We ran PBEsol+SOC on tetragonal Cu1 Mn3 Pt12 [P4/mmm] and found that its electronic density of states near the Fermi level (within about 0.4 eV) is 0.912 states/eV per atom, its largest atomic spin magnetic moment is 3.716 μ_B and its maximum absolute local orbital moment is 0.024 μ_B. We ran PET-MAD-S 1.6+D3(BJ) (machine-learned potential) on tetragonal Ba1 Cl1 Se2 Y1 [P4/mmm] and found that its stiffness matrix element C44 is 14.02 GPa, its VRH Poisson's ratio is 0.278, its v_L (polycrystal) is 4.333 km s⁻¹, its shear sound speed (polycrystalline) is 2.402 km s⁻¹ and its Debye temperature from elastic constants is 253.3 K. We ran PBEsol on tetragonal Cd1 Ir3 La2 Si4 [P4̄m2] (at 1.5 gigapascals) and found that its electronic density of states near the Fermi level (within about 0.2 eV) is 0.611 states/eV per atom. When tetragonal Pb6 Pt1 Sr1 [P4/mmm] is calculated with r2SCAN, the volume is 31.8 Å³/atom. We ran HSE06 on WMn2AlB4 [Pmmm] and found that its electronic density of states near the Fermi level (within about 0.2 eV) is 0.262 states/eV per atom, its spin polarization near the Fermi level is -45.87 % and its largest atomic spin magnetic moment is 2.607 μ_B. We ran r2SCAN on trigonal F6 Mn2 Pb1 [P3̄1m] and found that its largest atomic spin magnetic moment is 4.608 μ_B. When RbAlSe2O8 [P-3m1] (at 4 GPa) is calculated with B1WC, the theoretical band gap is 4.95 eV. We ran HSE06 on tetragonal Mn2 Ni2 Pd1 Pt1 [P4/mmm] and found that its total magnetic moment per atom is 1.76 μB/atom.